Rh$_{3}$Ti$_{2}$Y (space group P4/mmm, tetragonal), in the unit cell of YHf$_{2}$Rh$_{3}$ / HISS+SOC / calculated energy band gap 0.00 eV
W$_{2}$S$_{3}$Te (space group P3m1, trigonal) / HSE06+D3(BJ) / calculated energy band gap 0.84 eV